Compound, Symmetry, System, Method, Remark, Result
m-HfO2(-111) chlorinated to 9.2 Cl per nm², -, "reaction Hf* + 4 Cl* + 2 Hacnac(g) → Hf vacancy + HfCl2(acnac)2(g) + 2 HCl(g) (acnac = 4-iminopent-2-en-2-olate) at a top Hf atom (originally bonded to 4 O and 3 Cl), in-plane supercell area: 1.31 nm2", HSE06-D3(BJ)//r2SCAN+rVV10, r2SCAN+rVV10 missed its lab check on which materials etch; includes the strain of a crowded layer; may include a rearrangement of the surface, ΔE_overall per atom removed 1.26 eV
bare (0001) face of Ru, -, "one impact of a neutral 25 eV Cl atom, incidence along the surface normal, lateral distance 0.77 Å to an Ru at the top and 1.30 Å to an Ru 2.0 Å below the top, slab temperature 0 K, at peak projectile force", r2SCAN+rVV10 on r2SCAN geometries, "not checked against measurements; one trajectory, not a mean", potential energy referenced to the undisturbed surface and a distant projectile 12.64 eV
stibnite Sb2S3, Pnma, "Cr on Sb's site, on the 4c site with 5 S neighbours at a mean 2.70 Å", r2SCAN+rVV10 with HSE06 band edges, less sure for a partly filled d or f shell; a charge may not be stable; the carriers may be the host's own; this method missed its lab check, (3−/−) CTL above the VBM 1.57 eV; (3−/−) CTL below the CBM 0.25 eV
0.8 O per nm² adsorbed on Ge(100)-(2×1) with both atoms of every dimer singly capped by H, -, "reaction H2O(g) → O(surface) + H2(g), in-plane supercell area: 1.28 nm2", HSE06//r2SCAN+rVV10, r2SCAN+rVV10 missed its lab check on metals, mean energy of reaction for building up this coverage from zero 0.19 eV
surface reaction BH3* → BH2* + H* over Rh(111) in the presence of 1.9 adsorbed acac groups per nm², -, "1.57 nm² cell, acac: acetylacetonate", optB88-vdW//rev-vdW-DF2, the same calculation in rev-vdW-DF2 missed its lab check on clean surfaces' barriers; any barrier to entering the layer is left out, "transition-state level on the energy profile, with the gas-phase reactant as zero -2.26 eV"
hexagonal lanthana, "P-3m1, trigonal", "Sr(La)-V(O) pair, ground-state structure at each charge state q", DD-r2SCAN, not checked against measurements, "lowest of the three principal elastic dipole components, charge -1, Fermi level pinned to the VBM (positive = lattice dilation) 5.8 eV; middle principal elastic dipole moment at charge -1, Fermi level at VBM (sign convention: positive expands the crystal) 8.4 eV; largest principal elastic dipole component, q = -1, Fermi level referenced to and set at the VBM (positive sign for lattice dilation) 9.1 eV"
clean Cu(110) + 8.4 Br/nm², -, "recoil ejection of Br from the surface, primary knock-on atom Br in the topmost position, 2 Br–Cu bonds to the slab, directed along the normal toward vacuum, 0.72 nm² cell, 0 K", r2SCAN molecular dynamics, "not checked against measurements; may be off, as the trajectory didn't conserve energy well", "residual outward E_k of escaped Br (est., E_recoil = 3.423 eV) 0.18 eV"
ordered Hf0.5Zr0.5O2, "Pc, monoclinic", "Sc(Hf)-Sc(Hf) pair, polar orthorhombic phase, Hf and Zr in alternate (001) planes, charge -1, spin 1/2, about C1 symmetry, nucleus: O with 2 Sc at 2.15 to 2.25 Å and 1 Zr at 2.25 Å, with the most spin", HSE06, this charge is never the stable one, ¹⁷O hyperfine coupling (A_xx + A_yy + A_zz)/3 -45.6 MHz; ¹⁷O anisotropic HFCC A_aniso (A∥ = A_iso + 2A_aniso) -124 MHz; electric quadrupole interaction constant eQV_zz/h of O-17 -14.5 MHz; electric field gradient asymmetry parameter 0.10; N↑ − N↓ in the atom's Voronoi cell 0.841 electrons; s-orbital spin population in the atom's PAW sphere 0.012 electrons